Calculated properties

chlorinated HfO2(-111) (monoclinic) with 2.3 terminal Cl and 6.9 bridging Cl per square nanometre, one impact of a neutral 50 eV Ar atom, incident along the normal, aimed at a point 0.1 Å from the highest Hf atom, on a line that passes 0.10 Å from Hf at the top and 1.27 Å from O 1.5 Å below the top, slab at 0 K; r2SCAN molecular dynamics (remark: not checked against measurements; one trajectory, not a mean); kinetic energy of the scattered Ar 20.12 eV; E_out/E_in for reflected Ar 40.2 %; off-normal exit angle of the reflected Ar projectile 15 deg; θ_scat of reflected Ar (measured from the incident direction) 165 deg
p(2×2)-reconstructed clean Si(100) with buckled dimers, one impact of a neutral 25 eV Ar atom, incident at 75° from the normal, on a line that passes 0.90 Å from Si at the top and 1.96 Å from Si 0.7 Å below the top, slab at 0 K; r2SCAN molecular dynamics (remark: not checked against measurements; one trajectory, not a mean); kinetic energy of the scattered Ar 19.92 eV; E_out/E_in for reflected Ar 79.7 %; off-normal exit angle of the reflected Ar projectile 72 deg; θ_scat of reflected Ar (measured from the incident direction) 33 deg
α-quartz SiO2(0001) with 9.7 geminal silanols per nm², one impact of a neutral 50 eV Ar atom, incident along the normal, aimed at a point 0.1 Å from the highest Si atom, on a line that passes 1.36 Å from O at the top and 1.42 Å from O 0.2 Å below the top, slab at 0 K; r2SCAN molecular dynamics (remark: not checked against measurements; the total energy wasn't well conserved; one trajectory, not a mean); kinetic energy of the scattered Ar 1.56 eV; E_out/E_in for reflected Ar 3.1 %
rearranged form of amorphous Si3N4 with F and NH, one impact of a neutral 15 eV Ar atom, incident along the normal, aimed at a point 0.1 Å from the highest Si atom, on a line that passes 0.69 Å from F 0.6 Å above the top and 0.10 Å from Si 0.8 Å below the top, slab at 0 K; r2SCAN molecular dynamics (remark: not checked against measurements; one trajectory, not a mean; a learned potential made the glass); kinetic energy of the scattered Ar 1.95 eV; E_out/E_in for reflected Ar 13.0 %; off-normal exit angle of the reflected Ar projectile 48 deg; θ_scat of reflected Ar (measured from the incident direction) 132 deg